DFT results

[hybrid DFT (HSE06)] AgNiGaF6 (P-31c, trigonal): theoretical energy band gap = 4.3 eV
[GW (G₀W₀@r2SCAN)] YGaS3 (Ama2, orthorhombic): theoretical energy band gap = 3.5 eV
[GW (G₀W₀@r2SCAN)] Ti3SnO8 (Immm, orthorhombic): theoretical energy band gap = 3.5 eV
[DFT (r2SCAN)] La7PdPt4 (Cm, monoclinic): theoretical energy band gap = 0.0 eV
[hybrid DFT (HSE06)] (N2H5)2(C6O4Cl2) (P21/c, monoclinic): theoretical energy band gap = 2.4 eV
[DFT (r2SCAN)] Mg2Ni3In2 (R-3m): theoretical energy band gap = 0.0 eV
[hybrid DFT (HSE06)] Rb2TlAlF6 (Fm-3m, cubic): theoretical energy band gap = 6.5 eV
[hybrid DFT (HSE06)] NaCdCrCl6 (P-31c): theoretical energy band gap = 4.1 eV
[hybrid DFT (HSE06)] TlCrGeSe3 (P21/m): theoretical energy band gap = 0.4 eV
[DFT (r2SCAN)] Ag3Zn2Al3 (P-1, triclinic): theoretical energy band gap = 0.0 eV
[hybrid DFT (HSE06)] AgCd2InS4 (Cm, monoclinic): theoretical energy band gap = 1.3 eV
[hybrid DFT (HSE06)] Ac2NpO6 (Pnnm, orthorhombic): theoretical energy band gap = 4.1 eV
[hybrid DFT (HSE06)] InVBr4 (C2/m, monoclinic): theoretical energy band gap = 0.3 eV
[hybrid DFT (HSE06)] Na2NpTiS4 (P2/m, monoclinic): theoretical energy band gap = 0.6 eV
[hybrid DFT (HSE06)] YMn2Se4 (Cmcm, orthorhombic): theoretical energy band gap = 0.0 eV
[hybrid DFT (HSE06)] C10H12N2O4S (P-1): theoretical energy band gap = 3.5 eV
[r2SCAN+U+rVV10] CsCuFe2Cl8 (C2/m, monoclinic): theoretical energy band gap = 0.7 eV
[hybrid DFT (HSE06)] Rb2RuBr2F4 (P-1, triclinic): theoretical energy band gap = 2.1 eV
[hybrid DFT (HSE06)] C14H14Mn2N2O16P2 (P-1, triclinic): theoretical energy band gap = 2.0 eV
[hybrid DFT (HSE06)] Ba3Ru2IrO9 (R-3m, rhombohedral): theoretical energy band gap = 0.0 eV
[hybrid DFT (HSE06)] BaSc4S6 (Cmcm, orthorhombic): theoretical energy band gap = 0.0 eV
[hybrid DFT (HSE06)] Ba2MnScO6 (Fm-3m, cubic): theoretical energy band gap = 0.0 eV
[hybrid DFT (HSE06)] CsAg2TaS4 (Ama2): theoretical energy band gap = 3.1 eV
[hybrid DFT (HSE06)] BaBiBO4 (P21/m): theoretical energy band gap = 3.8 eV
[hybrid DFT (HSE06)] CsMgPuTe3 (Cmcm, orthorhombic): theoretical energy band gap = 1.8 eV
[hybrid DFT (HSE06)] Sr4CaYCu4Co2O14 (C2/m, monoclinic): theoretical energy band gap = 0.0 eV
[hybrid DFT (HSE06)] TlCr5S8 (C2/m): theoretical energy band gap = 1.9 eV
[hybrid DFT (HSE06)] TbTmSi2O7 (C2, monoclinic) (remark: 4f levels left out): theoretical energy band gap = 6.5 eV
[hybrid DFT (HSE06)] Be2InO2(PO4) (C2/c, monoclinic): theoretical energy band gap = 5.2 eV
[hybrid DFT (HSE06)] Cu2ZnIrO6 (R3): theoretical energy band gap = 0.7 eV
[hybrid DFT (HSE06)] C2H18CoN2O12S2 (P-1): theoretical energy band gap = 5.0 eV
[DFT (r2SCAN)] Mn2Rh5GeB2 (P4/mbm): theoretical energy band gap = 0.0 eV